Calculated properties

Within HSE06, SnTi3O8 in No. 148 (remark: doubtful: it includes the strain energy of another functional's geometry) is found to have an energy of mixing from SnO2 and TiO2 in the Pa-3 structure of 4.470 meV/atom.